diffusion of the interstitial Cu along the Σ9 (221)[1-10] symmetric tilt grain boundary in rock-salt TiN
functional: RPBE
remark: not checked against measurements
defect segregation energy with respect to bulk TiN (negative = bound): -6.01 eV